DFT results

With anisotropic Eliashberg theory in r2SCAN, we obtain for Dy$_4$AsS$_3$ (space group Pm-3m) a T$_c$ (anisotropic Eliashberg, r2SCAN, any SOC correction included) of 1.2 K. Calculations on BaGe$_2$O$_5$ (space group Cmce) with r2SCANh yield a magnetization M of 0.00 Bohr magnetons per atom.